First-principles data

At the RPBE level, Mo lattice self-diffusion (remark: the same calculation in r2SCAN missed its lab check) shows an Ea (diffusion, incl. any defect formation) of 3.95 eV.

At the RPBE level, As migration along the Σ5 (210)[001] symmetric tilt grain boundary in fcc Cu (remark: the same calculation in r2SCAN missed its lab check) shows a Q ∥ [001] (incl. any defect formation) of 0.82 eV.

At the RPBE level, migration of C atoms along the symmetric Σ7 [-111] tilt grain boundary on the (321) plane in fcc Rh (remark: the same calculation in r2SCAN missed its lab check) shows a Q ∥ [-111] (incl. any defect formation) of 0.58 eV, a Q ∥ [1-45] (incl. any defect formation) of 0.80 eV, an activation energy in the easiest direction minus the bulk value of -0.96 eV and an effective boundary activation energy with segregation, Qgb + E_seg, minus the bulk activation energy (lowest-Q direction) of -1.32 eV.